Compound  Symmetry  Method  Remark  Cs₂Pb₂STe₂–Rb₂Pb₂STe₂ mixing energy (C2/m endmembers as reference) [meV/atom]
monoclinic CsRbPb₂STe₂  Cm  PBE0  doubtful: it includes the strain energy of another functional's geometry  1.821